{"compound": "zirconium orthogermanate", "space_group": "No. 141", "method": "SevenNet-l3i5+D3(BJ) (machine-learned potential)", "second-order elastic constant C44 [GPa]": 76.78, "VRH Poisson's ratio": 0.323, "speed of sound (longitudinal, polycrystalline) [km/s]": 7.642, "transverse acoustic velocity v_T in polycrystalline form [km/s]": 3.911, "θ_D from elastic constants [K]": 569.6}
{"compound": "MnMg3N3", "space_group": "No. 63", "system": "neutral missing N atom (v_N) (5-fold site), 28-site supercell", "method": "HSE06 hybrid DFT", "theoretical largest spacing between adjacent energy levels near the Fermi level [eV]": 0.565, "theoretical gap between the highest occupied and lowest unoccupied levels [eV]": 0.565, "total magnetization of the cell [Bohr magnetons]": 1, "maximum site-projected spin moment [Bohr magnetons]": 3.311}
{"compound": "Sn5La8P", "space_group": "No. 82", "system": "neutral native Sn interstitial (Sn_i), 28-site supercell", "method": "DFT (PBEsol)", "D(E) averaged from about 0.4 eV below to about 0.4 eV above E_F [states/eV per atom]": 0.790}
{"compound": "Ga2Ir4Ca4SiGe", "space_group": "No. 107", "method": "HSE12", "volume [A^3/atom]": 21}
{"compound": "magnesium orthogermanate", "space_group": "No. 148", "method": "DFT (PBEsol)", "remark": "doubtful", "directionally averaged hole effective mass (harmonic mean) [m₀]": 3.458}
{"compound": "FeUBa3Se6", "space_group": "No. 167", "method": "HISS", "remark": "not the ground state", "maximum site-projected spin moment [Bohr magnetons]": 3.546}
{"compound": "Ga2PdRu", "space_group": "No. 123", "method": "mBEEF", "D(E) averaged from about 0.2 eV below to about 0.2 eV above E_F [states/eV per atom]": 0.232, "average Fermi velocity [10⁵ m/s]": 7.613}
{"compound": "Ge4SSe2Te", "space_group": "No. 6", "system": "two-dimensional crystal, thickness 1 layer", "method": "HSE06 hybrid DFT", "conduction band minimum below the vacuum level [eV]": 3.1}
{"compound": "InZn2Hf3", "space_group": "No. 123", "system": "(110) slab, film 8.5 angstroms in thickness", "method": "DFT (PBEsol)", "surface energy σ [J m⁻²]": 1.7}
{"compound": "Pd5Te", "space_group": "No. 65", "system": "neutral interstitial O atom (O_i), Pd-rich limit, 36-atom supercell", "method": "r2SCAN meta-GGA", "formation energy E_f [eV]": 0.7}
{"compound": "Ag2Zn3MgF10", "space_group": "No. 8", "method": "DFT (PBEsol)", "average high-frequency dielectric constant": 2.720, "direction-averaged n(0)": 1.649}
{"compound": "Ca2Pd3AuGa4", "space_group": "P-4m2", "system": "neutral Pd vacancy (4-fold site), 30-atom cell", "method": "r2SCAN meta-GGA", "D(E) averaged from about 0.4 eV below to about 0.4 eV above E_F [states/eV per atom]": 0.465}
{"compound": "SnNiCuAg", "space_group": "No. 40", "system": "(010) slab, film 4.5 angstroms in thickness", "method": "DFT (PBEsol)", "D(E) averaged from about 0.2 eV below to about 0.2 eV above E_F [states/eV per atom]": 0.507}
{"compound": "PdCu8", "space_group": "I4/mmm", "system": "(100) surface, 3.8 Å film", "method": "HISS", "theoretical bandgap [eV]": 0.0}
{"compound": "L12 Pd3Fe", "system": "Cd-for-Fe substitution (Cd_Fe), substituted fraction x = 1/8", "method": "HISS", "D(E) averaged from about 0.4 eV below to about 0.4 eV above E_F [states/eV per atom]": 0.329, "spin polarization ratio near the Fermi energy [%]": -28.05, "total magnetization of the cell [Bohr magnetons]": 33.53, "maximum site-projected spin moment [Bohr magnetons]": 3.912}
{"compound": "Au2Zr", "space_group": "No. 139", "system": "(100) slab, film 7.1 angstroms in thickness", "method": "BEEF-vdW", "electron work function [eV]": 4.3}
{"compound": "Al5Ag", "space_group": "No. 164", "system": "(10-10) slab, film 9.9 angstroms in thickness", "method": "mBEEF", "D(E) averaged from about 0.2 eV below to about 0.2 eV above E_F [states/eV per atom]": 0.344}
{"compound": "Al4TaHf", "space_group": "No. 216", "system": "neutral missing Ta atom (v_Ta), 24-site supercell", "method": "DFT (PBEsol)", "D(E) averaged from about 0.4 eV below to about 0.4 eV above E_F [states/eV per atom]": 0.515}
{"compound": "Ga3ZnRh4La2", "space_group": "No. 115", "system": "neutral missing Ga atom (v_Ga) (4-fold site), 30-site supercell", "method": "HSE06 hybrid DFT", "remark": "doubtful: the cell's symmetry or starting geometry may have kept it from a lower structure", "D(E) averaged from about 0.4 eV below to about 0.4 eV above E_F [states/eV per atom]": 0.364}
{"compound": "PtPd2NiY4As4", "space_group": "No. 6", "method": "r2SCAN-L", "remark": "doubtful: it includes the strain energy of another functional's geometry", "Y2NiPdAs2–Y2PdPtAs2 mixing energy (Pmc21 endmembers as reference) [meV per atom]": 6.521}
{"compound": "Hf4SiN3", "space_group": "No. 194", "system": "neutral native Si interstitial (Si_i), 48-site supercell", "method": "DFT-LDA", "D(E) averaged from about 0.4 eV below to about 0.4 eV above E_F [states/eV per atom]": 0.366}
{"compound": "Sc2MnS4", "space_group": "I41/amd", "system": "In substituting for Sc, 1 in 8", "method": "SevenNet-l3i5 (machine-learned potential)", "remark": "not the ground state", "substitution energy E_sub [eV]": 3.5}
{"compound": "Cd3Mg2S5", "space_group": "No. 119", "system": "(100) slab, film 4.1 angstroms in thickness", "method": "HSE06 hybrid DFT", "surface energy σ [J m⁻²]": 0.4}
{"compound": "Ni6ZrHf3", "space_group": "No. 8", "method": "DFT (PBEsol)", "theoretical bandgap [eV]": 0.0}
{"compound": "TiHfS4", "space_group": "No. 4", "system": "(100) slab, film 17.4 angstroms in thickness", "method": "r2SCAN meta-GGA", "theoretical smallest valence-to-conduction band gap at the same k-point [eV]": 0.677}
{"compound": "Mo2S2SeTe", "space_group": "No. 160", "system": "neutral Te on the Se site (Te_Se), 24-atom cell, chemical potentials of the pure elements", "method": "DFT-LDA", "remark": "doubtful: it includes the strain energy of another functional's geometry", "formation energy E_f [eV]": 0.6}
{"compound": "Ru5Rh4Pt", "space_group": "Pm", "system": "neutral Ru-on-Rh antisite (next to 2 Pt, 4 Rh and 6 Ru), 40-atom cell, from the pure elements", "method": "DFT (PBEsol)", "formation energy E_f [eV]": -0.1}
{"compound": "potassium cuprate(III)", "space_group": "No. 63", "system": "(100) slab, film 11.2 angstroms in thickness", "method": "HSE06 hybrid DFT", "conduction band minimum below the vacuum level [eV]": 2.7}
{"compound": "Mg3Ca4", "space_group": "No. 148", "system": "neutral Ca on the Mg site (Ca_Mg), 28-site supercell", "method": "AM05", "D(E) averaged from about 0.4 eV below to about 0.4 eV above E_F [states/eV per atom]": 0.947}
{"compound": "mullite-type Al4Bi2O9", "system": "Ti-for-Bi substitution (Ti_Bi), substituted fraction x = 1/4", "method": "DFT (PBEsol)", "total magnetization of the cell [Bohr magnetons]": 1, "maximum site-projected spin moment [Bohr magnetons]": 0.567}
{"compound": "Zn2SiF8", "space_group": "No. 12", "system": "(100) slab, film 8.7 angstroms in thickness", "method": "DFT (PBEsol)", "surface energy σ [J m⁻²]": 0.5}
{"compound": "GaV2C", "space_group": "No. 194", "system": "Cl-for-C substitution (Cl_C), substituted fraction x = 1/8", "method": "PBEsol+DMFT", "largest local d moment surviving at long times in the paramagnet [Bohr magnetons]": 0.207, "highest instantaneous on-site magnetic moment of the d electrons [Bohr magnetons]": 1.856}